Calculated properties

Task: estimate the DD-PBE0 on HSE06 geometries result for the (S_O–S_O) defect complex in m-HfO2 (charge +1, spin 1/2, on the O site with 3 Hf at a mean 2.08 Å and the O site with 3 Hf at a mean 2.08 Å, about C1 symmetry, nucleus: O with 4 Hf at 2.14 to 2.26 Å, 2.97 Å from the atom with the most spin) (remark: this charge is never the stable one).
Answer: isotropic ¹⁷O hyperfine coupling a -9.50 MHz, axial ¹⁷O hyperfine coupling b (A∥ = a + 2b) -2.50 MHz and net spin on the atom (in its Voronoi cell) 0.019 electrons

Q: What does rev-vdW-DF2 give for the reaction MoOBr* → MoBr* + O* on Si-terminated Mo5Si3(110) (remark: the saddle has no imaginary mode on a rigid slab)?
A: The Mo-O distance in the transition state (breaking bond) is 3.36 Å, the net Bader charge on the adsorbate in the transition state is -0.97 e and the zero-point correction to the forward barrier is -0.01 eV.

Q: What does PBEsol ΔSCF on HSE06 geometries give for an O atom (bonded to 1 H at 0.98 Å, 1 Ga at 1.85 Å and 1 Zn at 2.00 Å; bonded to the added H; 1.6 Å into the amorphous InGa3Zn2O8 from the interface) at a Ga vacancy with added H (charge 0; 1.5 Å into the amorphous InGa3Zn2O8 from the interface) in a stack of a-Al2O3/a-InGa3Zn2O8 stack (remark: atoms' shifts narrowly missed their lab check; one small model of the interface; includes a wider rearrangement of the stack; atoms move off their sites)?
A: The core-level O 1s binding-energy shift (relative to the same atom without the defect) is 1.05 eV, the initial-state part of the O 1s shift (relative to the same atom without the defect) is 0.41 eV and the final-state (screening) part of the O 1s shift (relative to the same atom without the defect) is 0.64 eV.

Q: What does LAK on r2SCAN geometries give for an O atom (bonded to 3 In and 1 Ga; 3.33 Å from the defect) at an O vacancy holding one H (charge -1; as H on metal; the missing O was bonded to 4 In; nearest metals In at 2.0 Å, In at 2.3 Å, In at 2.3 Å, In at 2.3 Å and In at 3.6 Å) in amorphous InGaO_x (In/Ga = 3/1) (remark: such values missed their lab check; a learned potential made the glass; it may ionize in a larger cell; metals trap two of the electrons, and in HSE06 such forms are almost never as stable as charge +1)?
A: The quadrupole coupling C_Q of ¹⁷O is -1.69 MHz.

Q: What does RPBE on rescaled r2SCAN geometries give for the Al-Ti pair (Al on Mo's site and Ti on Mo's site) in Mo in Im-3m (108-site supercell, 5.23 Å apart, on lattice sites 5.23 Å apart, sharing no host neighbours) (remark: the same calculation in r2SCAN missed its lab check on indium's pairs in Cu and Ag)?
A: The binding energy (positive if they attract) is -0.011 eV.

Task: estimate the HSE06 result for the (S_P–Va_Ga) defect complex in cubic GaP (ground-state structure at each charge state q) (remark: it may have changed its form; not checked against measurements).
Answer: transition level above the valence band top at -2% biaxial strain in the (001) plane in the most favourable orientation (-1/-2) 0.830 eV

Q: What does rev-vdW-DF2 on r2SCAN+rVV10 geometries give for the reaction Y-O + H2 → Y-H + H-O of one molecule with one Y-O bond in Y2O3 in the amorphous state (reacting bond 2.28 Å, picked for a low product, attacked Y CN(O) = 6, leaving O CN(Y) = 4, angles to the bond 89°/100°/134°) (remark: not checked against measurements; a learned potential made the glass; the search is unsure in glasses with a metal)?
A: The energy of the molecule beside the bond before it reacts (relative to the free gas and the empty glass) is 0.30 eV.

Task: estimate the LAK with a full core hole on r2SCAN geometries result for an O atom (of a hydroxyl; neighbours In at 2.25 Å (which has 6 O), In at 2.29 Å (6 O), In at 2.30 Å (6 O); H at 0.983 Å; 0.98 Å from the defect) at interstitial H (charge +1; as a hydroxyl; nearest metals Zn at 2.4 Å, In at 2.5 Å, In at 2.6 Å, In at 2.7 Å and Zn at 2.8 Å) in amorphous InZnO_x (In/Zn = 2/1) (remark: such values missed their lab check; a learned potential made the glass).
Answer: shift of the onset of the O K-edge absorption (relative to the same atom without the defect) 2.29 eV and shift of the centroid of the O K-edge absorption (relative to the same atom without the defect) 0.87 eV

Task: estimate the r2SCAN+rVV10//rev-vdW-DF2 result for Ru(EtCp)2 adsorbed on Al-terminated RuAl(100) precovered with 13.6 H per nm² (supercell area of 1.61 nm²) (remark: the same calculation in rev-vdW-DF2 missed its lab check on clean surfaces; it binds differently on the clean surface).
Answer: change in adsorption energy from the clean surface (positive if weaker) -0.94 eV

Task: estimate the PBEsol ΔSCF on r2SCAN+rVV10 geometries result for an N atom (in C12H29N3Ta; bonded to 2 C and Ta; one of 2 alike) of the adsorbed product of the step O-H* + Ta(NtBu)(NEt2)3 → O-Ta(NtBu)(NEt2)2* + HNEt2 on hydroxylated (0001) slab of hexagonal La2O3 (OH coverage: 10.0 nm⁻²) (surface concentration Γ = 0.83 nm⁻²) (remark: its lab check passed, but had no case like this; one of several forms of this termination; the surface is metastable, as it has a lower form; the product may have lower forms; a little less sure, as it converged slowly).
Answer: core-level N 1s binding energy (from the vacuum level of the adsorbate-free surface, calibrated to one measured line) 401.40 eV

Task: estimate the optB88-vdW//rev-vdW-DF2 result for atomic Cl adsorbed on Ru/Si-terminated CsCl-type RuSi(110) precovered with 7.2 Cl per nm² (supercell area of 0.97 nm²) (remark: the same calculation in rev-vdW-DF2 missed its lab check on clean surfaces).
Answer: adsorption energy (negative if bound) -2.66 eV and change in adsorption energy from the clean surface (positive if weaker) 0.32 eV

Q: What does r2SCAN+rVV10 give for a Se vacancy with added F close to the interface between amorphous Al2O3 and the underlying monolayer WSe2 (d = 1.6 Å from interface 1 into ML WSe2) (remark: one site in one model; includes a wider rearrangement of the stack; not checked against measurements)?
A: The binding energy (positive if bound) relative to a free F atom (charge 0 before and after) is 4.40 eV, the binding energy (positive if bound) relative to a free F atom (charge -1 before and after) is 5.94 eV, the binding energy (positive if bound) relative to a free F atom (charge -2 before and after) is 6.29 eV, the binding energy (positive if bound) relative to a free F atom (Fermi level at the VBM of monolayer WSe2) is 5.12 eV and the binding energy (positive if bound) relative to a free F atom (Fermi level at mid-gap of monolayer WSe2) is 5.57 eV.

Task: estimate the LDA result for perovskite CaTiO3 with 1 substitutional W_Ti and 1 V_Ca in 8 formula units (stress-free P1 cell, most stable ordering found, pseudocubic frame with a ≤ b ≤ c, single-domain state at 0 K, strain held fixed) (remark: the same calculation in r2SCAN+rVV10 missed its lab check; the perovskite cell's tilts and polarity may come from its cation order; the cell is polar, so this may be a frozen ferroelectric's response; r2SCAN+rVV10 overestimates undoped CaTiO3's permittivity).
Answer: permittivity between fields of ±1 MV/cm (along b) 127, polarization induced by 1 MV/cm (along b, in the stiffer sense) 8.65 μC/cm², energy density stored at 1 MV/cm (along b, in the stiffer sense) 3.94 J/cm³, polarization induced by 1 MV/cm (along b, in the softer sense) 13.68 μC/cm² and energy density stored at 1 MV/cm (along b, in the softer sense) 7.02 J/cm³

Q: What does DD-PBE0 on HSE06 geometries give for the (Mg_Si–Sc_Si) defect complex in 4H-SiC (4H polytype, charge -1, spin 1, on the hexagonal site of Si and the quasi-cubic site of Si, about C1 symmetry, nucleus: Si with 4 C at 1.80 to 1.89 Å, 1.8 Å from the atom with the most spin) (remark: the ground state is unsure; the isotropic part lacks core polarization)?
A: The isotropic ²⁹Si hyperfine coupling a is 12.8 MHz and the axial ²⁹Si hyperfine coupling b (A∥ = a + 2b) is 0.20 MHz.

Task: estimate the G₀W₀@r2SCAN + r2SCAN relaxation energies result for Cu on Al's site in InAlP2 in P-4m2 (remark: less sure for a partly filled d or f shell; not converged with the cell's size; not checked against measurements).
Answer: transition level above valence band (-1/-2) 1.22 eV

Task: estimate the r2SCAN+rVV10 result for the reaction Si-O + HCl → Si-Cl + H-O of one molecule with one Si-O bond in ordinary-density a-SiO2 constructed with a bond-switching algorithm (no molecule present yet, one scissile bond of 1.62 Å chosen for a low-energy TS, Si to be attacked linked to 4 O, leaving-group O linked to 2 Si at 122° to that bond) (remark: the glass is a bond-switching model).
Answer: Bader charge of the attacked Si 3.26 e and Bader charge of the leaving O -1.61 e

Task: estimate the HSE06 result for Pt_Al in monoclinic Al7BN8 in No. 8 (chemically ordered alloy, 4b position with a first shell of 4 N at a mean radius of 1.90 Å, each μ fixed at its elemental-phase value) (remark: a hybrid suits this metal reservoir poorly; not checked against measurements).
Answer: formation energy with Fermi level at valence band top (charge -2) 12.21 eV and formation energy with Fermi level at valence band top (charge -3) 15.66 eV

Task: estimate the B3LYP-D4/C-PCM result for the second transition state in the aqueous cleavage of the Si-O bond of Si(OH)3-OSi(CH3)3 (a cluster model of a silylated oxide or low-k film) by HF with H3O⁺ (3 further explicit waters, etchant at 1 mol/L, its parts already together, associative path; at this point: H transfer).
Answer: Si-O distance (bond to the leaving group) 1.774 Å and magnitude of the imaginary frequency 535 cm-1

Task: estimate the HSE06 on r2SCAN geometries result for the recoil ejection of Cl from the surface of AlN(0001), with NH2 on three in four of the top Al atoms and NH3 on the rest, then modified (NH2 replaced by Cl: 1.0 per nm²) (Cl recoil perpendicular to and away from the surface, site 0.22 Å below the outermost atom, 1 Cl–Al surface bond, cell area 1.00 nm², 0 K) (remark: not checked against measurements).
Answer: frozen-atom removal energy (to take neutral Cl far away with every atom frozen) 5.21 eV

Task: estimate the r2SCAN+rVV10//rev-vdW-DF2 result for H transfer from adsorbed H2O to the surface, leaving adsorbed OH, on Rh(111) already bearing 1.9 MeCp ligands per square nanometer (supercell area of 1.57 nm²) (remark: not checked against measurements; the slab's lower magnetic state isn't used).
Answer: reaction energy (each species adsorbed separately) -0.27 eV

Task: estimate the HSE06 at r2SCAN's lattice result for the (Al_Zn–N_Te) defect complex in sphalerite ZnTe (charge 0, C3v symmetry, local vibrational mode: the 3rd highest of 4 found about its light atoms) (remark: further local modes may be missing).
Answer: harmonic wavenumber (64-site cell, one k-point) 306 cm-1

Task: estimate the ωB97M-V//r2SCAN+rVV10 result for the reaction Hf(OiPr)4* → Hf vacancy + Hf(OiPr)4(g) at a top Hf atom (originally bonded to 6 F; already out on the surface, 6.3 Å from its lattice site) on fluorinated (-111) facet of m-HfO2 carrying 18.3 F per square nanometre (after surface restructuring, in a cell of 1.31 nm²) (remark: not checked against measurements; includes a rearrangement of the surface; the surface has many rebuilt forms, and lower ones may exist; the surface is metastable, as it has a lower form).
Answer: desorption energy of the etch product 4.39 eV

Task: estimate the result of a mean-field microkinetic model on RPBE//rev-vdW-DF2 (worse than guessing on published processes) for thermal ALD of Pt on Pt(111) from Pt(CH2CHCH2)2, then CH3CH2I, then H2 (doses: 10 Pa for 2 s then 100 Pa for 10 s then 100 Pa for 10 s, with 5 s purges) (remark: this model missed its lab check; the precursor already loosens a ligand as it lands; the model has no sink for the precursor's carbon, so any that stays limits growth; self-limited growth).
Answer: net Pt growth per cycle (100 °C) 2.4 atoms/nm²

Task: estimate the PBEsol on r2SCAN geometries result for rhodium diffusion by exchange with a vacancy in cubic TiC in No. 225 (on the Ti sublattice, in a pair with one Ti vacancy) (remark: the same calculation in r2SCAN missed its lab check; an upper bound; a lower path may be missing).
Answer: activation energy of diffusion at a fixed vacancy concentration 4.63 eV